Simulation summary

Crystal & Case & Method & Remark & Result \\
\hline
H added to a regular Ge-Ge bond near the nitridated GeO$_2$/Ge(001) interface & 1.1 Å from interface 2 on the Ge side & r2SCAN & one site in one model; the passivant doesn't stay bonded at the defect; the defect moves or rebonds away from this site; its depth differs with its charge; the same calculation in HSE06 missed its lab check & transition level above valence band of Ge (+1/-1) 0.25 eV \\
GaAs (F-43m) with F on 6.25% of the As sites (1.4×10²¹ cm⁻³) & periodic array of neutral dopants, at the undoped r2SCAN lattice, site symmetry mm2, no spin-orbit coupling & TASK on r2SCAN geometries & not checked against measurements; the host is distorted throughout the cell & shift on doping of the lowest level into which the conduction band edge splits -2.591 eV; spectral weight of the lowest level into which the conduction band edge splits 7 %; shift on doping of the second-lowest level into which the conduction band edge splits 0.138 eV; spectral weight of the second-lowest level into which the conduction band edge splits 61 %; shift on doping of the third-lowest level into which the conduction band edge splits 0.749 eV; spectral weight of the third-lowest level into which the conduction band edge splits 11 % \\